Simulation summary

PBEsol run on V2W [No. 194] finished: density of states N(E) averaged over approximately EF ± 0.4 eV = 0.819 states/eV per atom
HSE06 run on L12 VPt3, Na_Pt center, substitution level 1/24 finished: density of states N(E) averaged over approximately EF ± 0.4 eV = 0.450 states/eV per atom, spin polarisation near the Fermi level = 22.04 %, total magnetic moment per cell = 12.31 Bohr magnetons, maximum local spin moment = 1.923 Bohr magnetons
HSE12s run on ScZrFeSiGe [Cm] finished: density of states N(E) averaged over approximately EF ± 0.4 eV = 0.452 states/eV per atom, excess enthalpy over a mechanical mixture of C2/m ScZrFeGe2 and C2/m ScZrFeSi2 = 0.512 meV per atom
r2SCAN+SOC run on VW2CN2 [No. 187], Zr_W center, substitution level 1/8 finished: density of states N(E) averaged over approximately EF ± 0.4 eV = 0.216 states/eV per atom
PBEsol run on Cr2GaC MAX phase [P63/mmc], Pb substituting for Ga, 12.5% Pb finished: density of states N(E) averaged over approximately EF ± 0.4 eV = 0.909 states/eV per atom, spin polarisation near the Fermi level = 0.34 %, maximum local spin moment = 0.582 Bohr magnetons
HSE06 run on Cu7In [No. 225], Fe_Cu center (next to 10 Cu and 2 In), substitution level 1/28 finished: density of states N(E) averaged over approximately EF ± 0.4 eV = 0.201 states/eV per atom, spin polarisation near the Fermi level = -8.43 %, maximum local spin moment = 3.076 Bohr magnetons
r2SCAN run on Y4Ge2N [I4/mmm], Si substituting for Ge, 1 in 10 finished: density of states N(E) averaged over approximately EF ± 0.4 eV = 0.577 states/eV per atom
r2SCAN+rVV10 run on A15 V3Ir [No. 223], Pt_Ir center, dopant: Pt, 25% finished: density of states N(E) averaged over approximately EF ± 0.4 eV = 0.827 states/eV per atom
HSE06 run on BaIrP [No. 198] finished: density of states N(E) averaged over approximately EF ± 0.4 eV = 0.243 states/eV per atom
r2SCAN+SOC run on PtTe [No. 166] finished: density of states N(E) averaged over approximately EF ± 0.4 eV = 0.446 states/eV per atom
PBEsol run on Mg3Ag2Ga4Al2 [No. 164], V_Mg^× center (13-fold site), periodic cell with 44 atoms finished: density of states N(E) averaged over approximately EF ± 0.4 eV = 0.299 states/eV per atom
MS1 run on W3Ta3Al2 [No. 25] finished: density of states N(E) averaged over approximately EF ± 0.4 eV = 0.831 states/eV per atom